Task: estimate the DFT-r2SCAN result for DyNiGe2 [Cmcm].
Answer: resistivity times mean free path along worst axis 23.6 ×10⁻¹⁶ Ω m²

Q: What does DFT-r2SCAN give for SrNiRhGe2 [P4/nmm]?
A: The resistivity times mean free path along worst axis is 28.2 ×10⁻¹⁶ Ω m².

Q: What does DFT-r2SCAN give for Ti2SiN [P63/mmc]?
A: The resistivity times mean free path along worst axis is 39.4 ×10⁻¹⁶ Ω m².

Q: What does DFT-r2SCAN give for Nb5GaSn2 [I4/mcm]?
A: The resistivity times mean free path along worst axis is 27.4 ×10⁻¹⁶ Ω m².